Simulation summary

## GaAlS3 [Cmc21], -1.5% biaxial strain in the (010) plane
r2SCAN+D3(BJ) results
volume: 19 Å³ per atom

## FeZn6 intermetallic [Fm-3m, cubic], +1% biaxial strain in the (111) plane
PBEsol results
remark: doubtful
largest spin moment on one atom: 1.278 μB

## LuAlH6 (lutetium aluminum hydride) [R-3m, rhombohedral], at 6 GPa
r2SCAN+D4 results
remark: doubtful
mean electron effective mass: 0.29 electron masses

## Ta8Ru3Cu intermetallic [P4/mmm, tetragonal]
r2SCAN results
elastic constant C33: 324.1 GPa
elastic constant C44: 105.7 GPa
Poisson's ratio (Hill average): 0.370

## CoRhAs2 (cobalt rhodium arsenide) [Pmc21, orthorhombic]
PBEsol results
bulk modulus: 180 GPa

## MgCd2Hg2Se5 (magnesium cadmium mercury selenide) [C2221, orthorhombic]
r2SCAN results
formation energy: -0.7 eV per atom

## Ir4Mn [C2/m], at 2 GPa
r2SCAN results
density of states within about 0.4 eV of the Fermi level: 0.793 states/eV per atom
largest spin moment on one atom: 3.528 μB

## lead iron tantalate [Pmm2, orthorhombic], +2% uniaxial strain along [001], other dimensions held
LAK results
remark: not the ground state
net magnetic moment: 0.5 μB per atom